Computed values

DFT (PBE) predicts that ordered Sc$_{0.75}$Al$_{0.25}$N [Pm$\bar{3}$m] has a mass per unit volume of 4.144 g/cm³, an average nearest-neighbor distance of 2.218 Å, a unit-cell edge length a of 4.436 Å, a mean interatomic distance between scandium and its 6 nearest neighbouring atoms of 2.218 Å and a mean interatomic distance between aluminum and its 6 nearest neighbouring atoms of 2.218 Å.
DFT-LDA predicts that Hf2CN [P4/mmm] has a mass per unit volume of 13.76 g/cm³, an average nearest-neighbor distance of 2.260 Å, a mean interatomic distance between nitrogen and its 6 nearest neighbouring atoms of 2.261 Å and a mean interatomic distance between carbon and its 6 nearest neighbouring atoms of 2.261 Å.
DFT (PBE) predicts that Na$_{2}$TaNbO$_{6}$ [P4mm] has a mass per unit volume of 5.447 g/cm³, an average nearest-neighbor distance of 2.068 Å, a unit-cell edge length a of 5.600 Å, a c of 4.043 Å and a mean interatomic distance between sodium and its 12 nearest neighbouring atoms of 2.830 Å.
DFT-LDA gives ordered CdTe$_{0.75}$Se$_{0.25}$ [P$\bar{4}$3m] a mass per unit volume of 5.985 g/cm³, an average nearest-neighbor distance of 2.691 Å, a unit-cell edge length a of 6.324 Å, a mean interatomic distance between tellurium and its 4 nearest neighbouring atoms of 2.772 Å and a mean interatomic distance between selenium and its 4 nearest neighbouring atoms of 2.642 Å.
DFT (PBE) predicts that PbTa$_{2}$SiC$_{2}$Ge$_{2}$ [P2] has a mass per unit volume of 8.231 g/cm³, an average nearest-neighbor distance of 2.166 Å, a unit-cell edge length a of 5.227 Å, a unit-cell parameter b of 5.806 Å, a c of 5.331 Å and an angle β between the conventional lattice vectors a and c of 107.1 degrees.
DFT (PBE) gives CsPbBrCl$_{2}$ perovskite [P4/mmm] a mass per unit volume of 4.130 g/cm³, an average nearest-neighbor distance of 3.129 Å, a unit-cell edge length a of 5.724 Å, a c of 6.024 Å, a mean interatomic distance between bromine and its 2 nearest neighbouring atoms of 3.012 Å and a mean interatomic distance between chlorine and its 2 nearest neighbouring atoms of 2.862 Å.
DFT (PBE) gives AlIn3As4 [P-43m] a mass per unit volume of 4.985 g/cm³, an average nearest-neighbor distance of 2.571 Å, a unit-cell edge length a of 6.069 Å, a mean interatomic distance between indium and its 4 nearest neighbouring atoms of 2.669 Å and a mean interatomic distance between aluminum and its 4 nearest neighbouring atoms of 2.512 Å.
DFT (PBE) predicts that TeSe$_{2}$ [P1] has a mass per unit volume of 5.251 g/cm³, an average nearest-neighbor distance of 2.516 Å, a mean interatomic distance between tellurium and its 2 nearest neighbouring atoms of 2.636 Å and a mean interatomic distance between selenium and its 2 nearest neighbouring atoms of 2.546 Å.
PBE+D3(BJ) gives WMoSTe$_{3}$ [Pmn2$_{1}$] a mass per unit volume of 8.471 g/cm³, an average nearest-neighbor distance of 2.616 Å, a unit-cell edge length a of 3.405 Å, a unit-cell parameter b of 13.62 Å, a c of 5.872 Å and a mean interatomic distance between tellurium and its 3 nearest neighbouring atoms of 2.716 Å.
DFT (PBEsol) predicts that Hf$_{5}$ZrGa$_{2}$N$_{2}$ [Cm] has a mass per unit volume of 11.86 g/cm³, an average nearest-neighbor distance of 2.333 Å, a unit-cell edge length a of 11.22 Å, a unit-cell parameter b of 3.316 Å, a c of 8.663 Å and an angle β between the conventional lattice vectors a and c of 90.00 degrees.
DFT (PBEsol) gives VTaO$_{4}$ [I4$_{1}$md] a mass per unit volume of 7.534 g/cm³, an average nearest-neighbor distance of 1.970 Å, a unit-cell edge length a of 6.627 Å, a c of 5.941 Å and a mean interatomic distance between tantalum and its 6 nearest neighbouring atoms of 1.993 Å.
DFT (r2SCAN) gives Au$_{2}$In$_{2}$SnSb [Amm2] a mass per unit volume of 9.622 g/cm³, an average nearest-neighbor distance of 2.861 Å, a unit-cell edge length a of 4.725 Å, a unit-cell parameter b of 9.489 Å, a c of 13.30 Å and a mean interatomic distance between tin and its 4 nearest neighbouring atoms of 2.908 Å.